Simulation summary

PBE+D3(BJ) predicts that Sb on the Cd site (Sb_Cd) in CdS (P-3m1, no. 164) (substitution level 1/18) (remark: doubtful) has a M_tot per cell of 0.001 μB and a largest on-site spin moment of 0.000 μB.
PBEsol predicts that Sc substituting for Mo in WMoTe4 (P-3m1) (16.7% Sc) (remark: doubtful: the moment doesn't fit the electron count, so bands are partly filled on this k-mesh) has a M_tot per cell of 1.624 μB and a largest on-site spin moment of 0.415 μB.
PBE+D2 predicts that TiPBr (P3m1, no. 156) has a computed max. energy gap near EF of 1.103 eV and a computed energy gap between occupied and unoccupied states of 1.103 eV.
PBEsol predicts that a (10-10) slab of L11 CoPt (thickness t = 5.4 Å) has a surface energy per unit area of 2.3 J/m².
HSE06 gives P on the Se site (P_Se) (site 2 of 2) in ordered CdS0.5Se0.5 (R3m, no. 160) (doped with 12.5% phosphorus) (remark: doubtful: a missing or small moment may come from starting with too little spin, or none) a M_tot per cell of 0.000 μB and a largest on-site spin moment of 0.000 μB.
WC gives Al3Ga3As4Sb2 (Cm) (remark: doubtful: it includes the strain energy of another functional's geometry) a ΔEf of -0.3 eV atom⁻¹.
PBEsol predicts that N on the C site (N_C) in Si2CGe (P63mc, no. 186) (substitution level 1/8) has a near-Fermi-level density of states (DOS, window half-width ≈ 0.4 eV) of 0.223 states/eV per atom.
PBE predicts that a free-standing 2D crystal of HfSn3S8 (C2/m, no. 12) (2 layers thick) has an ionisation energy of 6.9 eV.
LDA gives a (001) slab of AgCu2Sn (Cmcm, no. 63) (thickness t = 11.0 Å) a computed bandgap of 0.0 eV.
LDA+U gives Mn on the Co site (Mn_Co) in CoAl2O4 spinel (substitution level 1/4) a M_tot per cell of 2 μB and a largest on-site spin moment of 4.504 μB.
rVV10 gives NbMo2 (P-3m1, no. 164) a near-Fermi-level density of states (DOS, window half-width ≈ 0.2 eV) of 0.550 states/eV per atom.
PBE predicts that a (100) slab of Zr2Zn (approx. thickness 8 Å, Au instead of the outermost Zn) has a near-Fermi-level density of states (DOS, window half-width ≈ 0.2 eV) of 1.176 states/eV per atom.